Simulation summary

r²SCAN with spin-orbit coupling, self-consistent run on FeGeOsO6 [No. 149] finished: self-consistent anisotropy constant K in r2SCAN = 20.95 MJ/m³, self-consistent anisotropy energy per magnetic atom in r2SCAN = 6.046 meV
DFT (r2SCAN) run on brannerite-type manganese metavanadate [No. 12] (remark: the magnetic order is undecided) finished: largest atomic moment = 3.94 μB, magnetisation = 0.00 T, lead of parallel spins over the best other order = -1 meV per magnetic atom
r²SCAN+rVV10 run on LiMn2AsTe [P4/nmm] finished: volume = 22.1 Å³ per atom
hybrid DFT (HSE06) run on RbGeI3 [Pnma] finished: theoretical band gap = 2.73 eV
DFT (r2SCAN) run on Li3CuO2 [No. 136] finished: formation energy = -1.50 eV per atom
DFT (r2SCAN) run on FeCoIrGa [No. 216] finished: volume = 12.8 Å³ per atom
DFT (PBE) run on Ba2InSbO6 [No. 225] finished: net magnetic moment = 0.00 μB per atom
DFT (r2SCAN) run on MgIrGa [Fdd2] finished: net magnetic moment = 0.00 μB per atom
DFT (r2SCAN) run on Tc3Al [P4/mmm] finished: shear modulus = 90 GPa, Young's modulus = 242 GPa
DFT (r2SCAN) run on Cs2Te (caesium telluride) [No. 194] finished: formation energy = -1.22 eV per atom [experiment: Cs2Te (Pnma): formation enthalpy = -361.42 kJ/mol (solution calorimetry)]
r²SCAN+U run on NiPd3O6 [No. 71] (remark: the magnetic order is undecided) finished: net magnetic moment = 0.10 μB per atom
DFT (r2SCAN) run on NaRh2As2 [No. 139] finished: bulk modulus = 55 GPa